First-principles data

optB88-vdW gives hexagonal Mo1 Re1 S2 Se2 (P-6m2, No. 187) a density of states within about 0.2 eV of the Fermi level of 0.391 states/eV per atom. TPSS gives LaMnO3 (Pm-3m) (at 2 GPa) a density of states within about 0.2 eV of the Fermi level of 0.229 states/eV per atom, a spin polarisation near the Fermi level of -23.48 % and a largest spin moment on one atom of 3.296 μB. In the lab, LaMnO3 (Pnma) at ambient pressure shows an ordered moment of 3.7 μB (for Mn). r2SCAN gives cubic Ga1 Mn3 (Pm-3n, No. 223) (uniaxial strain ∥ [111]: +0.5%) a density of states within about 0.2 eV of the Fermi level of 0.419 states/eV per atom, a spin polarisation near the Fermi level of -11.52 % and a largest spin moment on one atom of 3.770 μB. In experiments on unstrained Ga1 Mn3 (D0_22, I4/mmm), the ordered moment is 3.29 μB (for Mn, 2b site, total magnitude, tilted 21 deg from c-axis, neutron diffraction). RPBE predicts that rhombohedral La1 Ni1 O3 (R-3c, No. 167) has a density of states within about 0.2 eV of the Fermi level of 0.327 states/eV per atom, a spin polarisation near the Fermi level of -28.19 % and a largest spin moment on one atom of 0.468 μB. r2SCAN predicts that tetragonal Al1 Cd2 (I4/mmm, No. 139) has a density of states within about 0.2 eV of the Fermi level of 0.273 states/eV per atom and a mean Fermi velocity of 13.42 10⁵ m/s. PBE gives hexagonal Bi1 Sb1 Te4 (P-6m2, No. 187) a density of states within about 0.2 eV of the Fermi level of 0.710 states/eV per atom. r2SCAN predicts that PtPdNi2Ge4 (Pm) (-2% biaxial strain in the (001) plane) (remark: doubtful: the average over energy may be far from the value at the Fermi level itself, and can even change the other way) has a density of states within about 0.2 eV of the Fermi level of 0.311 states/eV per atom. r2SCAN predicts that Sn5C2Ge3 (I-4m2) has a density of states within about 0.2 eV of the Fermi level of 0.067 states/eV per atom.